crystal & symmetry & system & theory & remark & result \\
\hline
GaN(10-10), with one NH2 on each top Ga and one H on each top N, after replacing 1.0 NH2 per nm² by Br & - & 0.99 nm² cell & r²SCAN+rVV10 & - & broken backbonds per supercell 0 \\
IrAl & Pm-3m & rhenium diffusion by exchange with a vacancy, on the Ir sublattice, in a pair with one Ir vacancy & optB86b-vdW on r²SCAN geometries & not checked against measurements; may not be converged with the cell's size & binding energy of the solute–vacancy pair (positive values mean binding) -0.17 eV \\
rhombohedral YOF & R-3m & P on Y's site & r²SCAN with HSE06 band edges & such peaks were too low in GaN & E$_{em}$ (radiative h⁺ capture, initial charge -2) 3.69 eV \\
adsorbate-free W(110) & - & surface W atom (bonded to 10 W, and to Cl of the adsorbate; level with the adsorbate-free surface's top heavy atom; one of 4 alike) beside the adsorbed product of the step WCl4* → WCl3* + Cl* (earlier: WCl5 dissociates at its bond to Cl), areal coverage of 0.88 per square nanometer & r²SCAN ΔSCF on r²SCAN+rVV10 geometries & its lab check passed, but had no case like this; the product may have lower forms & W 4f7/2 BE (vs. E$_F$, one-point calibration to experiment) 31.21 eV; W 4f7/2 binding energy shift relative to the substrate peak -0.18 eV; W 4f7/2 CLS in the initial-state approximation, relative to the substrate peak 0.00 eV; final-state relaxation term in BE(W 4f7/2) − BE(substrate W 4f7/2) -0.18 eV \\
C & Fd-3m & Y on C's site, charge +2, spin 3/2, about C3v symmetry, nucleus: C with 4 C at 1.52 to 1.54 Å, 3.57 Å from the atom with the most spin, mean of 6 alike & HSE & the ground state is unsure & smallest-magnitude principal value of the ¹³C hyperfine tensor 3.96 MHz; A(¹³C) principal value (second largest in magnitude) 4.09 MHz; largest-magnitude principal value of the ¹³C hyperfine tensor 6.57 MHz; part of the ¹³C hyperfine constant a$_{iso}$ due to core-electron spin polarization -0.67 MHz \\
amorphous Ga-Zn mixed oxide with a molar Ga-to-Zn ratio of 1:2 & - & H atom (neighbours Ga at 1.68 Å (which has 3 O), Zn at 1.73 Å (3 O); nearest O at 2.62 and 2.77 Å) at an O vacancy with one H 4.0 Å away (charge -1; as H on metal; the missing O was bonded to 1 Ga and 2 Zn; the metals nearest to the vacant site are Zn at 1.4 Å, Zn at 1.7 Å, Ga at 2.1 Å, Ga at 3.1 Å and Zn at 3.2 Å) & LAK on r²SCAN geometries & such values missed their lab check, which had only other elements; a learned potential made the glass; metals trap two of the electrons, and in HSE06 such forms are almost never as stable as charge +1 & ²H quadrupole coupling constant C_Q 0.075 MHz; quadrupolar asymmetry parameter η$_Q$ 0.24 \\
NiCl adsorbate on Si-terminated NiSi$_2$(111) bearing 7.8 H atoms nm⁻² & - & A = 1.15 nm² & rev-vdW-DF2 & this method missed its lab check on clean surfaces; an adsorbed state may be short-lived & energy of formation from Ni(s), HCl(g) and H$_2$(g) -0.58 eV; change in adsorption energy relative to the clean surface (positive = weaker binding) 0.77 eV \\
gaseous FeBr2(CO)2 & - & name: dibromodicarbonyliron & CCSD(T)//ωB97X-D3(BJ) & not checked against measurements; a ground state's spin is unsure & first adiabatic ionization energy 8.70 eV \\